Calculated properties

According to HSE06 hybrid DFT, NiAs-type NbS (P6₃/mmc) (+1% uniaxial deformation along [1-100]) has a softest optical mode frequency at q = 0 (negative if unstable) of 149.7 cm^-1. According to DFT (PBEsol), Ca2CdZnTe4 (I-4) has a softest optical mode frequency at q = 0 (negative if unstable) of 40.02 cm^-1, a relative permittivity εr (electronic contribution, averaged over directions) of 6.202 and a long-wavelength index of refraction (isotropic average) of 2.490.